Calculated properties

Crystal & Space group & Method & Remark & Excess enthalpy over a mechanical mixture of Fm$\bar{3}$m PbSe and Fm$\bar{3}$m PbS [meV per atom] \\
\hline
cubic ordered PbSe$_{0.75}$S$_{0.25}$ & Pm$\bar{3}$m & DFT-LDA & - & 9.214 \\
tetragonal ordered PbSe$_{0.5}$S$_{0.5}$ & P4/mmm & r2SCAN+SOC & doubtful: it includes the strain energy of another functional's geometry & 12.90 \\